crystal	symmetry	method	theoretical electronic band gap [eV]	experiment
MgInP<sub>8</sub>	P-1	DFT-r2SCAN	0.0	-
Cu<sub>3</sub>In<sub>3</sub>Te<sub>4</sub>I<sub>4</sub>	P-4	DFT-HSE06	1.5	-
RbNaTiO<sub>3</sub>	C2/c	DFT-HSE06	5.3	-
YBiWO<sub>6</sub>	C2	DFT-HSE06	3.4	YBiWO6 (phase not stated): band gap 2.71 eV